Computed values

Compound & Symmetry & Case & Theory & Remark & Result \\
\hline
PbZrBr6 & - & sheet & DFT (LDA) & - & E$_{vac}$ − E$_{VBM}$ 6.97 eV \\
PtHfS$_{4}$ & P2/m & -4.5% axial strain in the [001] direction & HSE06@PBE & - & theoretical E$_{g}$^dir 1.595 eV \\
GaNiAs & F-43m & - & DFT (LDA) & - & cell volume per atom 14.8 Å^3/atom \\
In$_{2}$CdMgSc$_{2}$O$_{8}$ & Pm & - & DFT-PBEsol & - & formation energy from the elements -2.33 eV atom⁻¹ \\
Cd$_{2}$SSe & P3m1 & +0.8% equibiaxial strain in (10-10) & DFT-PBE & - & electron band mass 0.08 m_0 \\
WReS2Se2 & P-6m2 & - & DFT (LDA) & - & density of states within about 0.2 eV of the Fermi energy 0.499 states/eV per atom \\
Fe$_{2}$KSe$_{2}$ & I4/mmm & 1.5 GPa & DFT-PBE & doubtful & cell volume per atom 19.2 Å^3/atom \\
Nb$_{2}$AsP & Cm & -3% axial strain in the [100] direction & DFT-r2SCAN & - & cell length a 11.73 Å; unit-cell parameter b 3.412 Å; cell length c 10.29 Å; D$_{calc}$ 7.344 g/cm^3; mean nearest-neighbor separation 2.544 Å; minimum distance from Nb to its nearest neighbors 2.493 Å \\